Nb substituting for Ag in Ag2CdSiS4 (Pmn21) (1 in 8) was studied in OFR2, where its M_tot per cell equals 3.926 μB and its maximum spin magnetic moment on a single atom equals 2.038 μB. A Rh_Cu center in delafossite copper gallium oxide (R-3m) (14.3% Rh) was studied in DFT (r2SCAN), where its M_tot per cell equals 0.017 μB and its maximum spin magnetic moment on a single atom equals 0.009 μB. A neutral Y-on-Ga antisite in YGaI4 (C2/m) (36-atom cell) was studied in DFT (LDA) (remark: doubtful), where its M_tot per cell equals 0.058 μB and its maximum spin magnetic moment on a single atom equals 0.042 μB. A Te_Cu center in copper metasilicate (Pmma) (1 in 8) was studied in optB86b-vdW+U (remark: not the ground state), where its M_tot per cell equals 5 μB and its maximum spin magnetic moment on a single atom equals 0.762 μB. A V_U^0 center in uranium oxytelluride (P4/nmm) (24-atom cell) was studied in DFT (PBEsol), where its M_tot per cell equals 10.25 μB and its maximum spin magnetic moment on a single atom equals 1.315 μB. Within vdW-DF-C09, a V_As^0 center (site 2 of 6) in InGaAl4As6 (Cm) (36-atom cell) (remark: doubtful: the moment doesn't fit the electron count, so bands are partly filled on this k-mesh) is found to have a M_tot per cell of 0.661 μB and a maximum spin magnetic moment on a single atom of 0.132 μB. Within rVV10, a neutral Se vacancy (site 1 of 3) in HfSn2Se6 (P-3m1) (36-atom cell) (remark: doubtful: the moment doesn't fit the electron count, so bands are partly filled on this k-mesh) is found to have a M_tot per cell of 0.595 μB and a maximum spin magnetic moment on a single atom of 0.067 μB. Within hybrid DFT (HSE06), Ni substituting for Zn in stannite Cu2ZnGeS4 (I-42m) (1 in 4) (remark: doubtful) is found to have a M_tot per cell of 2 μB. Within hybrid DFT (HSE06), a neutral Pt vacancy (site 1 of 2) in MoVPt2Se8 (P2) (24-atom cell) is found to have a M_tot per cell of 0.000 μB. Within r²SCAN+rVV10, Ru substituting for Ge in Fe2CoGe (F-43m) (1 in 8) (remark: doubtful) is found to have a M_tot per cell of 50.06 μB. A Ga_C center in nickel(II) dicyanamide (P4_2/mnm) (1 in 16) was studied in r²SCAN+rVV10, where its M_tot per cell equals 7 μB and its maximum spin magnetic moment on a single atom equals 1.671 μB. Within r²SCAN-L, Ti-site vanadium in Ba3HfTi2O9 (P-3m1) (1 in 4) is found to have a M_tot per cell of 1 μB and a maximum spin magnetic moment on a single atom of 0.923 μB. A Cr_Bi center in mullite-type Bi2Al4O9 (1 in 4) was studied in DFT (r2SCAN), where its M_tot per cell equals 3 μB. Within r²SCAN+D3(BJ)-ATM, a Mo_Nb center in barium aluminum niobate (Fm-3m) (1 in 4) is found to have a M_tot per cell of 1 μB and a maximum spin magnetic moment on a single atom of 0.629 μB. Within DFT (r2SCAN), a Ti_V center in calcium orthovanadate (C2/m) (1 in 8) is found to have a M_tot per cell of 1 μB and a maximum spin magnetic moment on a single atom of 0.658 μB. Within DFT (r2SCAN), a Mo_Cd center in cadmium cyanamide (R-3m) (1 in 8) (remark: doubtful: the moment doesn't fit the electron count, so bands are partly filled on this k-mesh) is found to have a M_tot per cell of 2.156 μB and a maximum spin magnetic moment on a single atom of 1.764 μB.